crystal; symmetry; functional; transverse speed of sound in a polycrystal [km/s]; elastic Debye temperature [K]
LaLuSc2Al4O12; C2/m; MACE-MPA-0 (machine-learned potential); 4.008; 590.6
ZnCd4SSe2Te2; Cm; PET-OMat-S (machine-learned potential); 1.768; 189.8
O9RuSr3Ti2; P-3m1, trigonal; DFT (PBEsol); 4.341; 631.1
Co3NiO6; R3, rhombohedral; SevenNet-l3i5 (machine-learned potential); 2.884; 462.1
CoNi3Rh; Imm2, orthorhombic; MACE-MPA-0 (machine-learned potential); 3.271; 478.2
B2Na6SSe5; P1, triclinic; PET-OMat-S (machine-learned potential); 1.873; 213.9
Al8Co2NiPt; P422, tetragonal; MACE-MPA-0 (machine-learned potential); 3.009; 410.7
Al3InN4; P-43m; DFT (PBEsol); 4.620; 677.0
Mg2O8SiSnZn2; Imm2, orthorhombic; MACE-MPA-0+D3(BJ) (machine-learned potential); 3.559; 538.0
Cd9ZnHg2S12; Cm; Stillinger-Weber (force field); 2.663; 303.5
ThY3; Pm-3m, cubic; PET-MAD-S 1.6 (machine-learned potential); 1.707; 177.3
ZnSnAsP; Cc; MACE-MPA-0+D3(BJ) (machine-learned potential); 2.426; 281.2
AlCsS2; C2/c, monoclinic; DFT (PBEsol); 1.665; 177.9
Ti4Ni4SiGe3; Pm; SevenNet-l3i5 (machine-learned potential); 2.925; 407.3
Al3InP4; P-43m; DFT (r2SCAN); 3.906; 464.2
AgCo5Pd; P21/m, monoclinic; MACE-MPA-0 (machine-learned potential); 2.823; 401.8
YGa2Sc9N12; C2/m; MACE-MPA-0+D3(BJ) (machine-learned potential); 5.306; 781.3
ordered Mg2.5Zn0.5Al; Amm2, orthorhombic; SevenNet-l3i5 (machine-learned potential); 1.860; 231.7
ordered Ta0.5Nb0.5N; Pc, monoclinic; PET-OMAD-S (machine-learned potential); 4.063; 609.3
ScTi2N3; Immm; PET-OMAD-S (machine-learned potential); 5.786; 888.2
As3Ca12N4P; Pm, monoclinic; PET-MAD-S 1.6 (machine-learned potential); 3.719; 442.8
YInAlGaO6; R3; DFT (PBEsol); 3.668; 552.6
ordered CaSi0.25Ge1.75; R3m, rhombohedral; PET-OMat-S (machine-learned potential); 3.097; 351.1
Bi2I2SSe; Pmc21, orthorhombic; DFT (LDA); 1.269; 135.7